DFT results

HfNiP in P63/mmc, hexagonal, (11-20) surface plane, 5.5 Å thick film; LDA; workfunction: 4.60 eV
Gd2Ge2O7 in P1, triclinic, gallium-on-germanium substitution (site 4 of 4), 1/8 substitution; r²SCAN; total magnetic moment per cell: 55 μB; largest local magnetic moment (spin contribution): 6.941 μB
Ta8Pt in Fmmm, orthorhombic, tungsten-on-tantalum substitution (next to 8 Ta), 1/32 substitution; SG4; electronic density of states near the Fermi level (within about 0.4 eV): 0.871 states/eV per atom
CdHg3ZnTe5 in Imm2, (100) surface, 6.8 Å film; HSE06; nearest-neighbor distance averaged over all atoms: 2.745 angstrom; slab thickness between the outermost nuclei: 5.029 angstrom; shortest interatomic contact: 2.620 angstrom
WTiMo2S8 in P3m1, trigonal, neutral sulfur vacancy (site 7 of 8), 36 atoms per supercell, pure elements as reference; optB88-vdW (remark: doubtful: it includes the strain energy of another functional's geometry); energy of formation: 3.36 eV
LiLaAg2P2 in P-3m1, (10-10) surface, 3.7 Å film; r²SCAN (remark: doubtful: it includes the strain energy of another functional's geometry); surface energy γ: 1.22 J/m2
Pt7Ag in Fm-3m, cubic, neutral platinum-on-silver antisite, supercell of 32 atoms; r²SCAN; mean radial displacement of the defect's first coordination shell (positive outward): -0.010 angstrom; maximum host-atom displacement Δr_max: 0.010 angstrom
SrWO4 in I41/amd, tetragonal; PBEsol; E_f: -2.66 eV per atom [experiment: SrWO4 (I41/a): formation enthalpy = -398.3 kcal/mol (298 K)]
NiGaO3 in R-3, rhombohedral, (110) surface plane, 8.0 Å thick film; HSE03; largest local magnetic moment (spin contribution): 0.982 μB
PbCd2Se3 in C2/c, monoclinic; HSE06; calculated direct band gap: 1.394 eV
Nb5WMn4 in P4/mmm; PET-OMat-S (machine-learned potential); cell volume per atom: 15.1 Å3/atom
NiBiTe in P3m1, trigonal, indium-on-bismuth substitution, 1/9 substitution; r²SCAN; a: 3.926 angstrom; lattice constant c: 5.423 angstrom; ⟨d⟩ from the doped site to its 3 NNs: 2.705 angstrom; relative change in volume per atom: -0.634 %
PdTl2F6 in Fm-3m, cubic, (110) surface plane, 6.0 Å thick film; PBEsol; electron affinity: 5.42 eV
Sc2AsO in R-3m, rhombohedral, gallium-on-arsenic substitution, 1/7 substitution; r²SCAN; a: 3.477 angstrom; lattice constant c: 17.65 angstrom; ⟨d⟩ from the doped site to its 6 NNs: 2.680 angstrom; relative change in volume per atom: -0.174 %
Sc6MnAs2 in P-62m, hexagonal, (10-10) surface plane, 12.5 Å thick film; PBEsol; electronic density of states near the Fermi level (within about 0.2 eV): 0.885 states/eV per atom
CsMnF4 in P4/n, tetragonal, neutral manganese vacancy, supercell of 24 atoms; PBEsol; total magnetic moment per cell: 11 μB; largest local magnetic moment (spin contribution): 3.164 μB
HgGeSb2 in I-42d, tetragonal, (110) surface plane, 11.2 Å thick film; HSE06; calculated direct band gap: 0.659 eV
Co3Ni in P63/mmc, hexagonal, (0001) surface plane, 7.9 Å thick film; LDA; total magnetic moment per atom: 1.37 μB/atom
Ti4TaAl5 in P4/mmm, tetragonal; PBEsol; cell volume per atom: 15.9 Å3/atom
YPd3S4 in Pm-3n, cubic, bromine-on-sulfur substitution, 1/16 substitution; r²SCAN; a: 6.711 angstrom; ⟨d⟩ from the doped site to its 3 NNs: 2.506 angstrom; relative change in volume per atom: 1.643 %
CdGeN2 in I-42d, tetragonal, (110) surface plane, 3.5 Å thick film; PBEsol; surface energy γ: 1.39 J/m2
Ca3Sn in P63/mmc, (0001) surface, 11.1 Å film; optB88-vdW (remark: doubtful: it includes the strain energy of another functional's geometry); surface energy γ: 0.74 J/m2
Sc6Al2PO11 in P1, triclinic, pair in the far arrangement; HSEsol; calculated largest gap near EF: 2.927 eV; calculated energy separation between the highest filled and lowest empty states: 2.927 eV
La2Cu3GaGe4 in P-4m2, tetragonal, neutral copper-on-germanium antisite (site 1 of 3), supercell of 30 atoms; BEEF-vdW; electronic density of states near the Fermi level (within about 0.4 eV): 0.319 states/eV per atom
Zr2PdNiCu2Ga2 in P-4m2, tetragonal, zinc-on-gallium substitution, 1/8 substitution; r2SCAN+rVV10; electronic density of states near the Fermi level (within about 0.4 eV): 0.429 states/eV per atom
Ir2Ni in I4/mmm, tetragonal, (001) surface plane, 10.8 Å thick film; vdW-DF-cx; electronic density of states near the Fermi level (within about 0.2 eV): 1.595 states/eV per atom
La6IrTe2 in P31m, trigonal, selenium-on-tellurium substitution, 1/6 substitution; PBEsol; electronic density of states near the Fermi level (within about 0.4 eV): 0.986 states/eV per atom
In3Ga5N8 in Cm, monoclinic, neutral interstitial hydrogen atom, 32 atoms per supercell, pure elements as reference; HSE06 (remark: doubtful: it includes the strain energy of another functional's geometry); energy of formation: 2.02 eV
Pd4NiIn5 in P4/mmm, tetragonal, (110) surface plane, 6.8 Å thick film; r2SCAN+rVV10; workfunction: 4.54 eV
In3Se in R-3m, (11-20) surface, 3.9 Å film; rev-vdW-DF2; calculated band gap Eg: 0.00 eV
ZnBr2 in I-42d, tetragonal, mercury-on-zinc substitution, 1/10 substitution; PET-OMat-S+D3(BJ) (machine-learned potential); substitution energy E_sub: 1.33 eV
LaAg2CdIn in P4/mmm, tetragonal; vdW-DF3-opt1; E_f: -0.24 eV per atom